With the mean of r²SCAN and BEEF-vdW, we obtain for O adsorbed on monolayer Sc on Zr(0001) (remark: may be unconverged) a Φ(1/4 ML) − Φ(clean) of -0.18 eV.